{"compound": "[Zr(HPO4)(H2PO4)(OH)(H2O)4](aq) ⇌ [Zr(HPO4)2(OH)(H2O)2]⁻(aq) + 2 H2O + H⁺(aq)", "system": "ligand, in any protonation state: phosphate", "method": "PBE0-D3(BJ)/SMD//B3LYP-D4 with no outer waters and a literature proton hydration energy", "remark": "the same calculation in ωB97M-V/SMD missed its lab check; the method's mean absolute error on like measurements is 4.1 log units", "dissociation constant (pKa, 25 °C)": 1.1}